{"formula": "cubic CaO(100) on top of orthorhombic Rb2S5(001)", "xc": "r²SCAN+rVV10 with HSE06 band edges", "valence offset (film less substrate) [eV]": -0.0889, "conduction offset (film less substrate) [eV]": 2.47}
{"formula": "PuBr3-type DyCl3(001)/InSe(0001) [P63/mmc]", "xc": "r²SCAN+rVV10", "work of separation [J/m²]": 0.175, "shortest distance across [Å]": 3.55, "interface dipole [eV]": -0.0148}
{"formula": "Pca21 CoAsS(120) on Fm-3m Li2O(111)", "xc": "r²SCAN+rVV10", "work of separation [J/m²]": 0.410, "shortest distance across [Å]": 2.06, "interface dipole [eV]": 1.65}
{"formula": "Pm-3m BaZrO3(110) on Imma MgB7(010)", "xc": "r²SCAN+rVV10", "work of separation [J/m²]": 2.23, "shortest distance across [Å]": 1.46, "interface dipole [eV]": -0.903}
{"formula": "α2-Ti3Al(0001) on top of cubic CuBr(110)", "xc": "r²SCAN+rVV10 with HSE06 band edges", "remark": "this method failed a lab check: a barrier's change between two metals on one substrate", "electron barrier [eV]": 1.18, "hole barrier [eV]": 1.01}
{"formula": "In2TeO6 (indium tellurate)", "sg": "P321, no. 150", "xc": "r²SCAN+rVV10", "formation energy [eV/atom]": -1.65}
{"formula": "fcc Au(110)/trirutile Bi2MgO6(110)", "xc": "r²SCAN+rVV10", "shortest distance across [Å]": 2.12, "interface dipole [eV]": -1.81}
{"formula": "Fm-3m VH2(110) on Fm-3m SrS(100), fit 2", "xc": "r²SCAN+rVV10", "remark": "this method failed a lab check: work of separation", "work of separation [J/m²]": 1.46}
{"formula": "hexagonal WN(0001)/hexagonal Pr(0001)", "xc": "r²SCAN+rVV10", "work of separation [J/m²]": 4.78, "shortest distance across [Å]": 2.31, "contact potential [eV]": 3.84}
{"formula": "tetragonal zinc phosphide", "xc": "an optimally tuned hybrid with spin-orbit coupling", "calculated band gap [eV]": 1.18, "experiment": "band gap = 1.5 eV (300 K, direct)"}
{"formula": "hexagonal Ti3Se4(10-10)/cubic YbHg(110)", "xc": "r²SCAN+rVV10", "work of separation [J/m²]": 1.62, "shortest distance across [Å]": 2.88, "contact potential [eV]": 1.31}
{"formula": "cubic Si(110)/cubic Gd2O3(110)", "xc": "r²SCAN+rVV10", "work of separation [J/m²]": 2.04, "shortest distance across [Å]": 1.71, "interface dipole [eV]": 3.53}
{"formula": "hexagonal BN(0001)/α-SeO2(100)", "xc": "r²SCAN+rVV10", "work of separation [J/m²]": 0.275, "shortest distance across [Å]": 2.62, "interface dipole [eV]": -0.0605}
{"formula": "ScZrTaOs3", "sg": "P4mm, no. 99", "case": "partner: MgO(001)", "xc": "r²SCAN+rVV10", "work of adhesion to MgO(001) by r2SCAN+rVV10 [J/m²]": 1.38}
{"formula": "CaIn2", "sg": "P63/mmc, no. 194", "xc": "r2SCAN", "density [g/cm³]": 5.52, "energy above competing phases [meV/atom]": -119, "cohesive energy [eV/atom]": 2.89, "states at Fermi level [per eV per atom]": 0.12}
{"formula": "hexagonal BeO(11-20)/cubic GaN(110)", "xc": "r²SCAN+rVV10", "work of separation [J/m²]": 0.694, "shortest distance across [Å]": 1.64, "interface dipole [eV]": 0.302}